Computed values

Q: What does DFT (r2SCAN) give for CrP₂Se₆(0001) [R3, No. 146]?
A: The specific surface energy is 0.03 J/m^2.

Task: estimate the time-dependent r2SCAN result for magnesium thioaluminate [Cccm, No. 66].
Answer: energy loss at the strongest EEL peak by time-dependent density functional theory 19.0 eV

Task: estimate the Boltzmann equation in r2SCAN result for AgSeO₄ [C2/c, No. 15].
Answer: proportion of κL due to wave-like phonon tunnelling at 300 K (Boltzmann equation, r2SCAN) 9.22 % and mean phonon Γ/ω (r2SCAN, 300 K) 3.6 %

Task: estimate the DFT (r2SCAN) result for Y₃PdAl₃Ge₂ [P6̄2m, No. 189].
Answer: magnetic moment per atom 0.00 μB per atom

Task: estimate the hybrid DFT (HSE06) result for AlSiAs [R3m, No. 160].
Answer: calculated direct band gap 2.21 eV

Task: estimate the r2SCAN+rVV10 result for InGeSe [R3̄m, No. 166].
Answer: Debye average elastic wave velocity (vm) 2.09 km s⁻¹, maximum sound velocity over all directions 4.08 km s⁻¹, minimum sound velocity over all directions 1.51 km s⁻¹, polycrystalline acoustic impedance 18.3 MRayl and Cahill–Watson–Pohl κL,min at T = 300 K 0.43 W/(m·K)

Task: estimate the DFT (r2SCAN) result for Y₁₂Cu₅Sn [Immm, No. 71].
Answer: volume per atom 26.0 A^3/atom

Q: What does r2SCANh give for Zn3V2O8 [Cmce]?
A: The volume per atom is 11.0 A^3/atom.